Calculated properties

DD-RSH-CAM predicts that trigonal ordered Cd$_{0.25}$Zn$_{0.75}$Se$_{0.75}$Te$_{0.25}$ (P3m1, #156) has a calculated smallest direct gap of 1.788 eV.